DFT results

Q: What does transition-state theory on r2SCAN+rVV10 give for the reaction Ru(EtCp)* + H2 → RuH* + EtCpH on a-HfO<sub>2</sub>/O-Ru(EtCp)* with 6.7 OH nm⁻², formed via O-H* + Ru(EtCp)(dmpd) → O-Ru(EtCp)* + Hdmpd (1.19 nm² slab cell, gas phase at 10 Pa) (remark: not checked against measurements; from a constrained structure, not a true saddle; one patch of a glass that a learned potential made; the reference surface relaxed to a lower form; with estimated vibrations)?
A: The log10(net TOF / s⁻¹) at 150 °C, without competing reactions is -28.5, the log10(net TOF / s⁻¹) at 250 °C, without competing reactions is -21.6, the log10(net TOF / s⁻¹) at 350 °C, without competing reactions is -16.9 and the log10(net TOF / s⁻¹) at 450 °C, without competing reactions is -13.5.

Q: What does transition-state theory on HSE06-D3(BJ)//r2SCAN+rVV10 give for the reaction Co(C5H5)(CO)* + H2 → Co(C5H5)(CO)(H2) (which leaves the surface, with the co-reactant's H-H bond parted) on amorphous Si3N4 with 4.3 NH2 and 4.3 NH per nm², carrying the product of CoCp(CO)2 → Co(C5H5)(CO)* + CO (1.16 nm² slab cell, gas phase at 10 Pa) (remark: not checked against measurements; a lower path may exist; a spin crossing wasn't calculated; a structure isn't fully relaxed; its edge-sharing tetrahedra may be unusually reactive; its electronic state is in doubt; one patch of a glass that a learned potential made; the precursor's own reaction is doubtful; the slab has a lower form)?
A: The log10(net TOF / s⁻¹) at 150 °C, without competing reactions is -4.1, the log10(net TOF / s⁻¹) at 250 °C, without competing reactions is -2.5, the log10(net TOF / s⁻¹) at 350 °C, without competing reactions is -1.3 and the log10(net TOF / s⁻¹) at 450 °C, without competing reactions is -0.5.